DFT results

| Formula | Symmetry | Case | Theory | Theoretical Eg [eV] | experiment |
|---|---|---|---|---|---|
| BaCo2F6 | P-31m | +1.6% uniaxial strain along [11-20] | r2SCAN0 | 6.41 | - |
| BaIrZn3 | I4mm | - | r2SCAN-L | 0.00 | - |
| TaPt | Pmma | - | HSE12s | 0.00 | TaPt (phase not stated): band gap 0 eV (a metal, no gap) |
| Zr2SnPtSe8 | P3m1 | +3% biaxial strain in the (0001) plane | r2SCAN+SOC | 0.19 | - |